With DD-r2SCANH, we obtain for Te substituting for Cl (6-fold site) in Cs₂InCl₅ (space group P4/mmm, #123) (1-in-20 replacement) (remark: doubtful) a computed width of the largest electronic gap close to EF of 3.683 eV.